{"formula": "zincblende mercuric selenide(110) slab", "case": "6.6 Å slab", "xc": "RPBE", "electron affinity [eV]": 4.45}